{"compound": "MgZnO2", "space_group": "Pmc21", "system": "Zn-site Ir (Ir_Zn), ordered phase of the alloy", "method": "r2SCAN meta-GGA", "remark": "this charge state isn't settled", "Bader charge of the Ir atom (defect charge -1) [e]": 0.27}